{"formula": "amorphous InGaZnO4", "case": "Zn atom (bonded to 4 O; 2.48 Å from the defect) at interstitial H (charge +1; as a hydroxyl; nearest metals Zn at 2.4 Å, Zn at 2.5 Å, Zn at 2.5 Å, In at 2.7 Å and Ga at 2.9 Å)", "xc": "LAK on r²SCAN geometries", "remark": "such values missed their lab check; a learned potential made the glass", "QCC C_Q for Zn-67 [MHz]": -25.8}